Computed values

- monoclinic Li2GaAlO4 [C2/m, #12]: RPBE E_form -2.22 eV/atom
- InB5As6 [Cm]: PW91 (remark: doubtful: it includes the strain energy of another functional's geometry) E_form 0.13 eV/atom
- Ta2Hf3Si [P63/mmc]: DFT-LDA (remark: doubtful: it includes the strain energy of another functional's geometry) E_form 0.06 eV/atom
- NbMoSi4 [Cmmm]: PET-OMat-S (machine-learned potential) E_form -0.46 eV/atom
- CoAg [P4/mmm]: GGA-PBEsol E_form 0.47 eV/atom
- orthorhombic Na3PAs2Cl2 [Fmm2, #42]: PET-OMAD-S (machine-learned potential) E_form -0.66 eV/atom
- LiAgB2C2 [P-3m1]: PET-OMat-S (machine-learned potential) E_form -0.02 eV/atom
- trigonal CuInSn2 [P-3m1, #164]: PET-OMat-S (machine-learned potential) E_form 0.02 eV/atom
- tetragonal YGeSbTe4 [I-4m2, #119]: DFT-LDA (remark: doubtful: it includes the strain energy of another functional's geometry) E_form -0.45 eV/atom
- IrRhPt6 [P-6m2]: r²SCAN E_form 0.10 eV/atom
- Eu2Y2Rh9Ge5 [R-3m]: PBE+U E_form -0.79 eV/atom
- monoclinic SnPtS2Se2 [Pm, #6]: PET-OMat-S+D3(BJ) (machine-learned potential) E_form -0.45 eV/atom
- C15 TaV2: vdW-DF-cx (remark: doubtful: it includes the strain energy of another functional's geometry) E_form -0.09 eV/atom
- orthorhombic CdSnO3 (cadmium metastannate) [Pca21, #29]: GGA-PBEsol E_form -1.43 eV/atom
- Hg4S2SeTe [P3m1]: MACE-MPA-0 (machine-learned potential) E_form -0.15 eV/atom
- hexagonal Pr2O3 (dipraseodymium trioxide) [P6/mmm, #191]: GGA-PBEsol E_form -3.22 eV/atom; vs experiment: Pr2O3 (phase not stated): formation enthalpy = -3.855 eV/atom (298 K)